First-principles data

B2GP-PLYP-D3(BJ)//ωB97X-D3(BJ) gives gaseous FeH(CO)2⁺ (triplet, cation of: dicarbonylhydridoiron) (remark: a ground state's spin is unsure; spin-contaminated; a structure keeps a stray imaginary mode) a change in electronic energy from triplet to quintet of 0.24 eV.
PBE0-D3(BJ)//ωB97X-D3(BJ) predicts that gaseous Ru(NH2)⁻ (triplet, anion of: amidoruthenium) (remark: a ground state's spin is unsure) has a change in electronic energy from triplet to quintet of 0.08 eV.
B2GP-PLYP-D3(BJ)//ωB97X-D3(BJ) gives gaseous Nb(NH2)2⁻ (triplet, anion of: diamidoniobium) (remark: spin-contaminated) a change in electronic energy from triplet to quintet of 0.21 eV.
ωB97M-V//ωB97X-D3(BJ) predicts that gaseous RuF3⁺ (triplet, cation of: ruthenium trifluoride) (remark: a ground state's spin is unsure) has a change in electronic energy from triplet to quintet of 0.12 eV.
B2GP-PLYP-D3(BJ)//ωB97X-D3(BJ) predicts that gaseous RuCl2(NH2)⁻ (triplet, anion of: amidodichlororuthenium) has a change in electronic energy from triplet to quintet of 0.18 eV.
B2GP-PLYP-D3(BJ)//ωB97X-D3(BJ) predicts that gaseous Rh(O)H2⁺ (triplet, rearranged, cation of: dihydridooxorhodium) has a change in electronic energy from triplet to quintet of 0.81 eV.
ωB97M-V//ωB97X-D3(BJ) gives gaseous Mo(MeCp)(CO)⁻ (triplet, anion of: carbonyl(methylcyclopentadienyl)molybdenum) (remark: a ground state's spin is unsure) a change in electronic energy from triplet to quintet of -0.09 eV.
ωB97M-V//ωB97X-D3(BJ) predicts that gaseous MoCp(NH2) (name: amido(cyclopentadienyl)molybdenum) has a change in electronic energy from triplet to quintet of 0.27 eV.
ωB97M-V//ωB97X-D3(BJ) gives gaseous RuF(CO)⁺ (triplet, cation of: carbonylfluororuthenium) (remark: a ground state's spin is unsure) a change in electronic energy from triplet to quintet of 0.09 eV.
B2GP-PLYP-D3(BJ)//ωB97X-D3(BJ) predicts that gaseous WH2Cl⁺ (triplet, cation of: chlorodihydridotungsten) has a change in electronic energy from triplet to quintet of 0.27 eV.
PBE0-D3(BJ)//ωB97X-D3(BJ) gives gaseous RhF2⁺ (triplet, cation of: rhodium difluoride) a change in electronic energy from triplet to quintet of 0.39 eV.
B2GP-PLYP-D3(BJ)//ωB97X-D3(BJ) predicts that gaseous RuHF2⁺ (triplet, cation of: difluorohydridoruthenium) has a change in electronic energy from triplet to quintet of 0.10 eV.